Relaxed structures from a DFT study of Ga on Sn's site next to a vacancy of O in SnO2 (P42/mnm)

They can include metastable forms, forms that only their symmetry keeps from distorting, and reference structures, such as a clean host or a free molecule. Many lattices were held, and may come from another functional. Learned potentials proposed many of the starting structures, and made any amorphous part.

A supercell with the defect (1 Ga, 79 O and 39 Sn atoms, charge +2, net moment 1 μB), relaxed in HSE06:
119
Lattice="9.5191 -4.7596 -6.4013 -4.7596 -9.5191 6.4013 -9.5191 4.7596 -6.4013" pbc="T T T"
O 0.974 -0.97 -11.147
O 1.481 -3.34 -9.589
O -1.443 -1.422 -9.614
Sn 0.072 -0.068 -9.559
O -3.266 1.446 -9.635
O -3.847 -5.68 -7.995
O -0.916 -3.834 -8
O 3.894 -3.839 -8
Sn -2.368 -2.382 -8.003
Sn 2.404 -2.416 -7.996
O -3.814 -0.922 -8.003
O 0.953 -0.949 -7.972
O -5.651 0.92 -8.01
O -3.457 -8.123 -6.4
O -1.508 -6.237 -6.4
O 3.301 -6.227 -6.4
Sn -0.014 -4.775 -6.402
Sn 4.777 -4.796 -6.407
Sn -4.754 -4.74 -6.407
O 1.497 -3.36 -6.408
O -3.301 -3.291 -6.403
O 6.278 -3.316 -6.437
O -6.217 -1.453 -6.402
O -1.45 -1.451 -6.403
Sn -4.736 -0.012 -6.404
O -3.268 1.445 -6.395
O -8.059 1.467 -6.404
Ga -9.243 4.484 -6.306
O -5.655 -8.624 -4.881
O 0.983 -0.98 -4.907
O -0.972 -8.605 -4.839
O 3.823 -8.603 -4.787
Sn -2.436 -7.153 -4.823
Sn -7.215 -7.054 -4.812
Sn 2.367 -7.14 -4.799
Sn 7.186 -7.115 -4.815
O -3.867 -5.679 -4.808
O 0.905 -5.688 -4.802
O 5.723 -5.673 -4.811
O -5.7 -3.841 -4.812
O -0.915 -3.822 -4.804
O 3.895 -3.846 -4.805
Sn -7.15 -2.374 -4.801
Sn -2.372 -2.377 -4.804
Sn 2.428 -2.44 -4.822
O -8.61 -0.925 -4.796
O -3.811 -0.919 -4.794
O -5.628 0.915 -4.789
Sn -7.098 2.328 -4.783
Sn 0.157 -0.154 -3.328
O -1.447 -10.987 -3.19
Sn -0.07 -9.458 -3.229
Sn 4.774 -9.492 -3.189
O -3.359 -8.048 -3.22
O 1.428 -8.048 -3.202
O 6.236 -8.039 -3.21
O -6.207 -6.224 -3.234
O -1.495 -6.215 -3.223
O 3.305 -6.219 -3.204
Sn -0.015 -4.77 -3.206
Sn 4.786 -4.786 -3.201
Sn -9.546 -4.741 -3.185
Sn -4.756 -4.724 -3.207
O -8.079 -3.304 -3.202
O -3.271 -3.274 -3.19
O 1.445 -3.283 -3.205
O -11.023 -1.473 -3.179
O -6.217 -1.465 -3.196
O -1.432 -1.391 -3.18
Sn -9.532 -0.019 -3.194
Sn -4.739 -0.036 -3.191
O -3.219 1.418 -3.137
Sn 2.192 -11.705 -1.596
O 0.823 -10.323 -1.593
O -5.667 -8.603 -1.63
O -0.997 -8.558 -1.617
O 3.81 -8.607 -1.599
Sn -7.122 -7.139 -1.607
Sn -2.418 -7.093 -1.606
Sn 2.366 -7.128 -1.601
O -8.6 -5.698 -1.614
O -3.858 -5.651 -1.602
O 0.912 -5.674 -1.606
O -10.48 -3.86 -1.58
O -5.69 -3.831 -1.603
O -0.904 -3.818 -1.599
Sn -11.946 -2.415 -1.574
Sn -7.156 -2.385 -1.599
Sn -2.327 -2.354 -1.577
Sn 2.4 -2.407 -1.603
O -8.628 -0.95 -1.595
O -3.803 -0.934 -1.593
O 0.874 -0.869 -1.59
O -1.432 -10.995 -0.006
O 3.308 -11.013 -0.034
Sn -4.768 -9.504 -0.029
Sn -0.106 -9.423 0.014
O -3.324 -8.038 0.002
O 1.42 -8.04 0.001
O -10.99 -6.227 -0.002
O -6.203 -6.226 0.008
O -1.477 -6.199 0.004
Sn -9.507 -4.787 0.001
Sn 0.001 -4.763 0.002
Sn -4.767 -4.727 0.003
O -8.068 -3.318 0.004
O -3.268 -3.273 0.004
O -1.373 -1.336 0.003
O 0.867 -10.397 1.578
O -5.645 -8.631 1.628
O -0.993 -8.575 1.637
Sn -7.113 -7.153 1.612
Sn -2.418 -7.1 1.606
O -8.597 -5.695 1.632
O -3.863 -5.663 1.607
O -0.906 -3.825 1.603
O -1.494 -10.961 3.197
O -3.396 -8.062 3.229
O -6.184 -6.272 3.262
